Calculated properties

Within r2SCAN+rVV10, acetone adsorbed on W(110), with half a layer of O in threefold hollows (2×1) (intact molecule, surface coverage 0.88 nm^-2) is found to have a net atoms-in-molecules (Bader) charge on the adsorbate of -0.03 e and a ΔΦ_ads of -1.42 eV.
SiCl4 adsorbed on α-cristobalite SiO2(101) with 4.9 × 10¹⁴ single silanols per cm² (intact molecule, surface coverage 0.61 nm^-2) was studied in r2SCAN+rVV10, where its net atoms-in-molecules (Bader) charge on the adsorbate equals 0.01 e and its vacuum-level change caused by the adsorbate equals 0.01 eV.
CH3CNCH3 on the Co/Si-terminated (110) surface of CoSi2 was studied in rev-vdW-DF2, where its net QTAIM charge on the adsorbate equals -0.94 e, its work function change upon adsorption at one adsorbate per 1.21 nm² equals -0.88 eV and its largest harmonic frequency of the adsorbed species equals 3041 cm-1.
atomic F adsorbed on bare tetragonal SrTiO3(001), TiO2-ended (coverage of 0.83 × 10¹⁴ cm⁻²) was studied in r2SCAN+rVV10 (remark: a self-trapped state could be lower; the gap nearly closes, so it's sensitive to the cell and method; the real surface's reconstruction is left out), where its net atoms-in-molecules (Bader) charge on the adsorbate equals -0.64 e, its vacuum-level change caused by the adsorbate equals 0.54 eV and its magnitude of the net Hirshfeld spin moment on the adsorbate equals 0.00 μB.
Ni(EtCp) adsorbed on Ni(111) was studied in rev-vdW-DF2, where its net QTAIM charge on the adsorbate equals 0.16 e, its work function change upon adsorption at one adsorbate per 0.85 nm² equals -0.94 eV and its largest harmonic frequency of the adsorbed species equals 3152 cm-1.
Within r2SCAN+rVV10, HfCl4 on Si(100)-(2×1) with each dimer atom capped by a single F (intact molecule, surface coverage 0.85 nm^-2) (remark: at best metastable, as a reacted form is lower in r2SCAN+rVV10) is found to have a net atoms-in-molecules (Bader) charge on the adsorbate of 0.06 e and a vacuum-level change caused by the adsorbate of 0.06 eV.
Al(NMe2)3 adsorbed on bare TiN(100) (coverage 0.86 per nm², intact) was studied in r2SCAN+rVV10, where its net atoms-in-molecules (Bader) charge on the adsorbate equals 0.05 e and its ΔΦ_ads equals -0.18 eV.
Within rev-vdW-DF2, CH3N(CH)CH2 on the Al/Ir-terminated (110) surface of IrAl is found to have a net QTAIM charge on the adsorbate of -0.12 e, a work function change upon adsorption at one adsorbate per 1.02 nm² of -1.20 eV and a largest harmonic frequency of the adsorbed species of 3047 cm-1.
Within rev-vdW-DF2, SiH3 adsorbed on Ru(0001) precovered with 5.9 O per nm² (1.02 nm² cell) is found to have a net QTAIM charge on the adsorbate of 0.23 e, a work-function difference between the surface with and without the adsorbate of -0.33 eV and a largest harmonic frequency of the adsorbed species of 2158 cm-1.
Within rev-vdW-DF2, Rh(cyclo[CCHCHCHCH])(C2H4)2 adsorbed on Rh(211) is found to have a net QTAIM charge on the adsorbate of -0.29 e, a work function change upon adsorption at one adsorbate per 1.78 nm² of -0.67 eV and a largest harmonic frequency of the adsorbed species of 3106 cm-1.
Within rev-vdW-DF2, Al(acac) adsorbed on Ir(111) (acac: acetylacetonate) is found to have a net QTAIM charge on the adsorbate of 1.34 e, a work function change upon adsorption at one adsorbate per 1.03 nm² of -1.56 eV and a largest harmonic frequency of the adsorbed species of 3121 cm-1.
CHNC(CH3)NC on the Co/Si-terminated (100) surface of CoSi was studied in rev-vdW-DF2, where its net QTAIM charge on the adsorbate equals -1.08 e, its work function change upon adsorption at one adsorbate per 1.17 nm² equals -0.62 eV and its largest harmonic frequency of the adsorbed species equals 3059 cm-1.